Simulation summary

Task: estimate the r²SCAN result for ScTi2ZnC in P4/mmm.
Answer: ε2^inter(3 eV) 12 and ε2^inter(5 eV) 9.6

Task: estimate the r²SCAN result for Al₄GaAg₃La₂ in P4̄m2, No. 115.
Answer: ε2^inter(0.5 eV) 60, ε2^inter(0.75 eV) 29, ε2^inter(1 eV) 20, ε2^inter(1.25 eV) 19, ε2^inter(1.5 eV) 20 and ε2^inter(2 eV) 20

Task: estimate the r²SCAN result for LaRuGa in C2/m.
Answer: ε2^inter(3 eV) 13 and ε2^inter(5 eV) 9.0

Task: estimate the r²SCAN result for Zn₅Ni₆Mg in Immm, No. 71.
Answer: ε2^inter(3 eV) 6.6 and ε2^inter(5 eV) 6.2

Q: What does r²SCAN give for SrMgCu4 in F-43m?
A: The ε2^inter(3 eV) is 6.6 and the ε2^inter(5 eV) is 3.5.

Task: estimate the r²SCAN result for Rh₃RuLa₂P₄ in P4̄m2, No. 115.
Answer: ε2^inter(0.5 eV) 43, ε2^inter(0.75 eV) 26, ε2^inter(1 eV) 20, ε2^inter(1.25 eV) 22, ε2^inter(1.5 eV) 22 and ε2^inter(2 eV) 16

Q: What does r²SCAN+rVV10 give for Hf3Po2 in I4/mmm?
A: The ε2^inter(0.5 eV) is 13, the ε2^inter(0.75 eV) is 8.6, the ε2^inter(1 eV) is 8.1, the ε2^inter(1.25 eV) is 7.2, the ε2^inter(1.5 eV) is 9.1 and the ε2^inter(2 eV) is 9.7.

Task: estimate the r²SCAN result for AgAu₂Sb in Pmc2₁, No. 26.
Answer: ε2^inter(0.5 eV) 107, ε2^inter(0.75 eV) 75, ε2^inter(1 eV) 46, ε2^inter(1.25 eV) 36, ε2^inter(1.5 eV) 28 and ε2^inter(2 eV) 17

Task: estimate the r²SCAN result for BaAu2As2 in C2/m.
Answer: ε2^inter(0.5 eV) 58, ε2^inter(0.75 eV) 31, ε2^inter(1 eV) 14, ε2^inter(1.25 eV) 11, ε2^inter(1.5 eV) 7.7 and ε2^inter(2 eV) 9.9

Task: estimate the r²SCAN result for Zr₄C₂S in R3̄m, No. 166.
Answer: ε2^inter(0.5 eV) 10, ε2^inter(0.75 eV) 35, ε2^inter(1 eV) 41, ε2^inter(1.25 eV) 29, ε2^inter(1.5 eV) 25 and ε2^inter(2 eV) 12

Q: What does r²SCAN give for ordered Ba₀.₇₅Ca₀.₂₅B₆ in P4/mmm, No. 123?
A: The ε2^inter(3 eV) is 5.7 and the ε2^inter(5 eV) is 7.7.

Q: What does r²SCAN give for Zn₃Pt₄Ta in P4/mmm, No. 123?
A: The ε2^inter(0.5 eV) is 53, the ε2^inter(0.75 eV) is 43, the ε2^inter(1 eV) is 31, the ε2^inter(1.25 eV) is 32, the ε2^inter(1.5 eV) is 31 and the ε2^inter(2 eV) is 17.

Q: What does r²SCAN give for ZnPt₇ in Fm3̄m, No. 225?
A: The ε2^inter(3 eV) is 9.6 and the ε2^inter(5 eV) is 4.9.

Q: What does r²SCAN give for PdVZr₂N in P4/mmm, No. 123?
A: The ε2^inter(0.5 eV) is 41, the ε2^inter(0.75 eV) is 36, the ε2^inter(1 eV) is 26, the ε2^inter(1.25 eV) is 19, the ε2^inter(1.5 eV) is 22 and the ε2^inter(2 eV) is 21.

Q: What does r²SCAN+rVV10 give for Cd₂Ba₃As₄ in C2/m, No. 12?
A: The ε2^inter(3 eV) is 12 and the ε2^inter(5 eV) is 7.7.

Q: What does r²SCAN give for AgTiSc in Cmcm, No. 63?
A: The ε2^inter(3 eV) is 11 and the ε2^inter(5 eV) is 4.8.